DFT results

Within HSE06, MgZnGe2As4 (Pc) is found to have a calculated smallest direct gap of 1.211 eV.
Within evGW0@PBEsol, CuBC4N4 (P-43m) (-1.5% uniaxial strain along [001]) is found to have a calculated smallest direct gap of 5.896 eV.
Within B3LYP, delafossite YCuO₂ (R-3m, No. 166) (+2.4% equibiaxial strain in (0001), other strain components zero) is found to have a calculated smallest direct gap of 4.686 eV.
Within HSE06, Rb₂AuH₅ (I4mm, No. 107) is found to have a calculated smallest direct gap of 2.538 eV.